DFT results

Calculations on a short-circuited IrAl(001)/Al0.67Sc0.33N(0001)/IrAl(001) capacitor with a wurtzite film and Al-terminated electrodes (8 cation planes thick, ordered alloy with zigzag chains of the rarer cation, CsCl-type IrAl strained to fit the film, abrupt single-domain model) with spin-polarized r²SCAN+rVV10 on geometries relaxed without spin (remark: the same calculation in HSE06 missed its lab check; the electrode is strained by up to 5.7%) yield an electron barrier (interface that the polarization points away from) of 0.31 eV, an electron barrier (interface that the polarization points toward) of 1.60 eV, a hole barrier (interface that the polarization points away from) of 3.12 eV and a hole barrier (interface that the polarization points toward) of 1.84 eV.

With r²SCAN+rVV10, we obtain for a 3-atom Cu cluster on bare wurtzite ZnO(10-10) (unreacted with the surface) (remark: this method missed its lab check) an energy of the heaped or upright form less the flat-lying form of 0.70 eV.

Calculations on an O atom (bonded to 4 In at 2.14 to 2.34 Å) in amorphous In-Ga-Zn oxide (In:Ga:Zn = 10:1:1) (defect-free, quenched sample 1) with HSE06 on r²SCAN geometries (remark: such values missed their lab check; a learned potential made the glass) yield a quadrupole coupling C_Q of ¹⁷O of 1.09 MHz.

Calculations on MgPd5P (P4/mmm, #123) (r2SCAN structure) with HSE06 yield a mean Fermi velocity of 7.73 ×10⁵ m/s.

Calculations on an F atom (bonded to B, and to Ga of the surface) of intact adsorbed BF3 on a-InGaZnO4 functionalized with OH at 6.9 groups/nm² (coverage 0.86 per nm²) with r²SCAN+rVV10 (remark: one small patch, and a learned potential made the glass; the surface is metastable, as it has a lower form; partly dissociated, with a bond stretched by over 18%; a bond of the surface opens) yield a bond length F-B of 1.58 Å, a bond length F-Ga (to the surface) of 1.90 Å and a height above the adsorbate-free surface's top heavy atom of 0.5 Å.

Calculations on thermal atomic layer deposition of Mo on Mo(110) from MoCl4 and B2H6, with MoCl4 dosed first (doses: 10 Pa for 2 s then 100 Pa for 10 s, with 5 s purges) with a mean-field microkinetic model on RPBE//rev-vdW-DF2 (worse than guessing on published processes) (remark: this model missed its lab check; self-limited growth, with solid MoB favoured) yield a net Mo growth per cycle (100 °C) of 0.59 atoms/nm².

Calculations on the gas-phase dissociative ionization e⁻ + Cu(hfac)(vtms) → Cu(hfac)⁺ + SiMe3(vinyl) + 2 e⁻ (hfac: hexafluoroacetylacetonato, vtms: vinyltrimethylsilane) with ωB97M-V//ωB97X-D3(BJ) (remark: not checked against measurements; the double hybrid and the other functionals disagree) yield a thermochemical threshold energy at 0 K of 10.66 eV.

With RPBE//rev-vdW-DF2, we obtain for Ni(CH2CHCH)Cp adsorbed on Ni/Si-terminated NiSi(111) (remark: the same calculation in rev-vdW-DF2 missed its lab check) a formation energy (against Ni(s), CH4(g) and H2(g)) of 9.46 eV.

With HSE06 on r²SCAN geometries, we obtain for an O atom (neighbours Zn at 1.96 Å (which has 4 O), Zn at 2.10 Å (5 O), In at 2.12 Å (4 O), In at 2.22 Å (6 O); 3.19 Å from the defect) at an O vacancy (charge +1; the missing O was bonded to 3 In and 1 Zn; nearest metals In at 2.0 Å, In at 2.3 Å, Zn at 2.4 Å, In at 2.4 Å and Zn at 3.2 Å) in non-crystalline In–Ga–Zn oxide with [In]:[Ga]:[Zn] = 4:1:1 (remark: a learned potential made the glass; it may ionize in a larger cell; this form is never the stable one in HSE06) a net s spin on the atom (in its PAW sphere) of 0.005 electrons and a net p spin on the atom (in its PAW sphere) of 0.041 electrons.

Calculations on one Sb atom on a free-standing 1H-NbS2 monolayer with a top-bottom S vacancy pair at the closest possible separation (where it lands) with rev-vdW-DF2 (remark: the same calculation in r2SCAN+rVV10 missed its lab check) yield a distance from the sheet's mid-plane of 2.33 Å.

Calculations on a Zn atom (neighbours O at 1.97, 2.01, 2.01 and 2.05 Å; H at 1.76 Å; nearest metal Zn at 2.97 Å; 1.76 Å from the defect) at interstitial H (charge 0; as H on metal; nearest metals Zn at 1.8 Å, Zn at 2.4 Å, Zn at 2.4 Å, Zn at 2.7 Å and Zn at 3.1 Å) in non-crystalline In–Ga–Zn oxide with [In]:[Ga]:[Zn] = 1:1:2 with HSE06 on r²SCAN geometries (remark: a learned potential made the glass; this form is never the stable one in HSE06) yield a net s spin on the atom (in its PAW sphere) of -0.012 electrons, a net p spin on the atom (in its PAW sphere) of 0.003 electrons and a net d spin on the atom (in its PAW sphere) of 0.064 electrons.

With transition-state theory on ωB97M(2)//PBE0-D3(BJ), we obtain for the gas-phase reaction ZrCp2Cl2 + HF → ZrCpFCl2 + CpH (remark: not checked against measurements; the barrier from the reactants' complex may be much higher) a log10 of the rate per molecule in s⁻¹ under 100 Pa of the co-reactant (200 °C) of -8.6, a log10 of the rate per molecule in s⁻¹ under 100 Pa of the co-reactant (300 °C) of -6.6 and a log10 of the rate per molecule in s⁻¹ under 100 Pa of the co-reactant (400 °C) of -5.3.